Calculated properties

Zr$_3$Si$_3$N$_8$ (R3), substitutional Ge impurity at the N site (Ge$_{\mathrm{N}}$) (next to 3 Zr), 1 in 16 by r2SCAN+rVV10 (remark: doubtful: it includes the strain energy of another functional's geometry) → substitution energy 7.13 eV
GeSb$_2$Se$_2$Te$_2$ (Cm), substitutional As impurity at the Te site (As$_{\mathrm{Te}}$) (next to 3 Sb), 1 in 12 by HSE06 (remark: doubtful: it includes the strain energy of another functional's geometry) → substitution energy 0.22 eV
Ga3Al5As8 (Pm), Si substituting for Al (site 2 of 5), 1 in 10 by PET-OMAD-S (machine-learned potential) → substitution energy 0.94 eV
Hf$_3$Ni$_4$As$_4$ (P1), substitutional Si impurity at the As site (Si$_{\mathrm{As}}$) (site 1 of 4), 1 in 12 by PBEsol → substitution energy 0.28 eV
Ca$_2$SnGeTe$_4$ (P2/m), substitutional Ga impurity at the Sn site (Ga$_{\mathrm{Sn}}$), 1 in 4 by MACE-MPA-0 (machine-learned potential) → substitution energy 0.17 eV
ordered WS$_{1.75}$Te$_{0.25}$ (Pm), substitutional Br impurity at the S site (Br$_{\mathrm{S}}$) (site 6 of 7), 1 in 28 by optB88-vdW (remark: doubtful: it includes the strain energy of another functional's geometry) → substitution energy 2.09 eV
NbSnS$_2$Se$_2$ (P$\bar{3}$m1), substitutional Al impurity at the Sn site (Al$_{\mathrm{Sn}}$), 1 in 4 by SevenNet-0 (machine-learned potential) (remark: doubtful: it includes the strain energy of another functional's geometry) → substitution energy -1.58 eV
rhombohedral BiAlO3 (R3c), Pd substituting for Al, 1 in 8 by r2SCAN+rVV10 (remark: doubtful: it includes the strain energy of another functional's geometry) → substitution energy 8.35 eV
Pt$_2$CuAl$_2$ (P4/mbm), substitutional Fe impurity at the Pt site (Fe$_{\mathrm{Pt}}$), 1 in 12 by LDA (remark: doubtful: it includes the strain energy of another functional's geometry) → substitution energy 1.57 eV
Li$_2$In$_2$STe$_3$ (C2), substitutional Sb impurity at the Te site (Sb$_{\mathrm{Te}}$) (site 1 of 2), 1 in 12 by WC (remark: doubtful: it includes the strain energy of another functional's geometry) → substitution energy 1.51 eV
SrAl$_2$Te$_4$ (P4/nbm), substitutional Pb impurity at the Al site (Pb$_{\mathrm{Al}}$) (site 2 of 2), 1 in 8 by r²SCAN → substitution energy 1.49 eV
YIn7 (Fm-3m), Tl substituting for In (next to 10 In and 2 Y), 1 in 28 by r2SCAN+SOC → substitution energy 0.18 eV